Formula, Symmetry, Case, Method, "Electronic permittivity, as AMSET was given it"
Na2GeSe3, P21/c, -, perturbation theory (r2SCAN), 4.7
ordered ZnTe0.25S0.75, Pmn21, "temperature: 600, bands: hse06, carriers: holes, doping: 19", perturbation theory (r2SCAN), 6.0